* Bi2Se3 (bismuth selenide) (space group Pnma, no. 62), (100)-oriented surface, film 17.5 angstroms in thickness: PBE (remark: doubtful: it includes the strain energy of another functional's geometry) surface energy 0.03 J/m²